monoclinic Pt-Cu-Al compound PtCuAl in C2/m
functional: r²SCAN
resistivity times mean free path along worst axis: 11.0 ×10⁻¹⁶ Ω m²

Rb2LiInBr6 in Fm-3m
functional: r²SCAN+rVV10
energy above hull: 13 meV/atom
cohesive energy: 3.05 eV/atom
density: 4.19 g/cm³

rhombohedral copper magnesium selenide Cu2MgSe2 in R-3m
functional: r²SCAN
mean Bader basin volume (Cu): 13.6 Å³
mean Bader basin volume (Mg): 6.0 Å³
mean Bader basin volume (Se): 28.4 Å³

VPoS2 in C2/m
functional: r²SCAN+rVV10
calculated band gap with spin-orbit coupling: 0.00 eV

orthorhombic yttrium cobalt germanide Y2CoGe in Amm2
functional: r²SCAN
magnetisation: 0.12 T
spin polarisation at Fermi level: -52 %

KTmMgBr6 in P-31c
functional: r²SCAN+rVV10
volume: 32.8 Å³ per atom

tetragonal Sr-Mg-Pd-Sn compound Sr2MgPd3Sn4 in P-4m2
functional: r²SCAN
mean Bader charge (Sr): 1.41 e
mean Bader charge (Mg): 1.49 e
mean Bader charge (Pd): -0.99 e
mean Bader charge (Sn): -0.34 e

trigonal lithium actinium phosphide Li3AcP2 in P-3m1
functional: r²SCAN
hole mass (in the ab plane): 0.74 m_e
hole mass (along c): 0.37 m_e

tetragonal Sr-Pd-Zn-Al compound Sr2Pd3Zn4Al in P-4m2
functional: r²SCAN
electrons per atom (filled shells, Pd 4d): 9.6
band centre from the Fermi level (filled shells, Pd 4d): -3.02 eV
electrons per atom (filled shells, Zn 3d): 10
band centre from the Fermi level (filled shells, Zn 3d): -7.32 eV
electrons per atom (filled shells, Al 3p): 2.9
band centre from the Fermi level (filled shells, Al 3p): -2.55 eV

triclinic C5H5N9 in P-1
functional: r²SCAN+rVV10
mean Bader basin volume (C): 8.3 Å³
mean Bader basin volume (H): 4.8 Å³
mean Bader basin volume (N): 13.3 Å³

orthorhombic La-Zn compound La2Zn in Pnma
functional: r²SCAN
field gradient Vzz (Zn): 1.57 ×10²¹ V/m²
field gradient's asymmetry (Zn): 0.05
quadrupole coupling size (Zn): 4.63 MHz
highest NQR line (Zn): 1.39 MHz

orthorhombic Rh-Ag-Zn compound Rh5AgZn6 in Immm
functional: r²SCAN
width of hyperbolic range: 0.00 eV
mean interband ε2 from 800 to 2500 nm: 22

Ba5RhSb2 in Pbam
functional: r²SCAN+rVV10
field gradient Vzz (Rh): -12.6 ×10²¹ V/m²
field gradient's asymmetry (Rh): 0.04
field gradient Vzz (Sb): 4.89 ×10²¹ V/m²
field gradient's asymmetry (Sb): 0.09
quadrupole coupling size (Sb): 64.2 MHz
highest NQR line (Sb): 19.2 MHz

orthorhombic tin antimonide SnSb3 in Pmm2
functional: r²SCAN+rVV10
mean Bader charge (Sn): 0.34 e
mean Bader charge (Sb): -0.11 e

triclinic strontium copper manganese oxide Sr4CuMn2O9 in P1
functional: r²SCAN+U
calculated band gap: 1.46 eV

monoclinic cesium rubidium indium chloride Cs2Rb3InCl6 in C2/m
functional: r²SCAN+rVV10
electron density of states mass: 1.0 m_e
effective density of conduction states at 300 K: 2.6e+19 per cm³
distance to the next conduction band: 0.48 eV
hole mass: 9.6 m_e
hole density of states mass: 8.6 m_e
effective density of valence states at 300 K: 6.4e+20 per cm³